Calculated properties

- Sc2HfTiIr4 (Immm, No. 71), (110) face: PET-MAD, on structures that it relaxed and DFT didn't (remark: on the HfTiIr2 side of (110), C next to Hf, Ir, Sc and Ti, O to Hf, Ir and Ti) energy of CO's fragments side by side by a learned potential, which relaxed the structures -3.04 eV